First-principles data

We ran HSE06+D3 on BTe in P6_3/mmc, #194 and found that its formation enthalpy is 0.16 eV per atom. We ran Boltzmann equation in r2SCAN+U on MoBO3 in R-3c, #167 (temperature: 300) and found that its mean fractional linewidth ⟨Γ/ω⟩ at T = 300 K from the r2SCAN+U phonon Boltzmann equation is 0.58 % and its proportion of κ_lat due to intermode phonon tunnelling at 300 K (Boltzmann transport, r²SCAN+U) is 0.82 %. We ran r2SCAN on InIr2Sb in P-6m2, #187 and found that its net magnetic moment μ is 0.00 Bohr magnetons per atom. When SrBi2O4 in R-3m is calculated with Meep, on r2SCAN with the gap of HSE06, the 193 nm extinction ratio as a wire-grid polarizer is 37.0 dB and the TM transmittance of the wire-grid polarizer at 193 nm is 29 %. We ran r2SCAN on ordered Hf0.5Ti0.5BeSi in P-3m1, #164 and found that its V/N is 13.3 Å^3/atom. When In2PdRh in P4/mmm, #123 is calculated with r2SCAN+rVV10, with independent particles, the film extinction coefficient at 193 nm is 2.05, the real part of the film's complex refractive index at 193 nm is 2.11 and the thickness giving an optical density (OD) of 3 at a wavelength of 193 nm is 51 nm. When the (10-10) face of SiBCP in P3m1, #156 is calculated with r2SCAN (remark: may be polar), the surface energy per unit area is 1.82 J/m². We ran r2SCAN0 on Cs4Al2O6 in C2, #5 and found that its formation enthalpy is -2.18 eV per atom. When 2H-AlCuO2 is calculated with r2SCAN, the formation enthalpy is -2.29 eV per atom. When Bi2SeS2 in Pnma, #62 is calculated with HSE06, the calculated bandgap energy is 1.63 eV. We ran r2SCAN+rVV10 on Ra6PdTe3 in P-3m1 and found that its B_0 is 17 GPa. We ran r2SCAN+D4 on AuBiTe3 in R3m, #160 and found that its modulus of elasticity in shear is 17 GPa and its elastic modulus (E) is 46 GPa.